First-principles data

[PET-MAD-S 1.6 (machine-learned potential)] Sn₂Ge₃Se₅ (Immm): formation energy = -0.2 eV per atom
[DFT (PBEsol)] La2Ni3MnSi4 (P-4m2), on the lattice of La2Ni3MnGe4: elastic Debye temperature = 385.7 K
[DFT (PBEsol)] PtTe (P6₃/mmc): density of states within about 0.2 eV of the Fermi level = 0.542 states/eV per atom, mean Fermi velocity = 6.787 10⁵ m/s
[HSEsol] skippenite (Bi2Se2Te) (R-3m): onset of strong absorption (10 per μm) = 1.709 eV, reflectance at 589 nm = 55.62 %, refractive index at 589 nm = 6.157, extinction coefficient at 589 nm = 2.068, refractive index at 193 nm = 0.866, extinction coefficient at 193 nm = 1.481
[SOGGA] Co₄WNb₅ (P4/mmm), +1.5% uniaxial strain along [001]: density of states within about 0.2 eV of the Fermi level = 1.177 states/eV per atom, energy relative to the unstrained cell = 2.619 meV/atom, uniaxial stress, positive in tension = 3.723 GPa
[GW (G0W0@r²SCAN)] Zn5SeTe4 (Cm), +1% uniaxial strain along [001]: computed band gap = 2.3 eV
[DFT (r2SCAN)] Au₈Ni (I4/mmm): volume = 17 Å³ per atom
[hybrid DFT (HSE06)] SbGaO3 (R3m): density = 6.256 g/cm³, mean distance to the nearest neighbour = 1.919 Å, lattice constant a = 5.567 Å, lattice constant c = 7.104 Å, mean distance from the Ga site to its 6 nearest neighbours = 2.032 Å
[hybrid DFT (HSE06)] Pd₂NdSrAs₂ (Imm2): net magnetic moment = 0.5 μB per atom
[HISS] IrSr₆O (P-31m), -0.8% uniaxial strain along [0001]: computed band gap = 0.0 eV
[DFT (r2SCAN)] InPd₄Co (Cmmm), on the lattice of AuPd4In: bulk modulus = 116 GPa
[PET-OMAD-S (machine-learned potential)] Mg₂HgS₂Te (P3m1): volume = 26 Å³ per atom
[PET-OMat-S (machine-learned potential)] Sn₃In₃Pd₄ (P3m1): lowest optical phonon at the zone centre (negative if imaginary) = 45.53 cm⁻¹
[optB86b-vdW] Mn3Se4 (Fd-3m) (remark: not the ground state; doubtful: the result may owe much to the strain of another method's geometry): net magnetic moment = 1.8 μB per atom
[DFT (LDA)] carbon diselenide (P4₂/mnm), at 4.5 GPa: computed band gap = 0.9 eV
[r²SCAN+rVV10] Ni₂CuSe₄ (C2/m): density of states within about 0.2 eV of the Fermi level = 0.584 states/eV per atom
[optB88-vdW] PtMo₂NbTe₈ (P2/m): formation energy = -0.1 eV per atom
[OFR2] AuAgPt₂W₂ (Imma): density of states within about 0.4 eV of the Fermi level = 0.426 states/eV per atom
[DFT (PBEsol)] Sn₃AlZn₄Ca₂ (C222) (remark: doubtful: the k-mesh, or the interpolation on it, may be too coarse): lattice constant a = 6.212 Å, lattice constant c = 6.079 Å
[hybrid DFT (HSE06)] SnBePSb (Cc): volume = 23 Å³ per atom
[hybrid DFT (HSE06)] MnTlFrF₅ (Pmmm) (remark: doubtful): mean electron effective mass = 8.61 electron masses
[DFT (LDA)] AlK₂F₆ (P-3m1), at 20 GPa: density of states within about 0.2 eV of the Fermi level = 1.163 states/eV per atom
[PET-OMAD-S (machine-learned potential)] PdGe (P63/mmc): bulk modulus = 134 GPa
[WC] Mo₅Mn₄Ta (P4/mmm): net magnetic moment = 0.5 μB per atom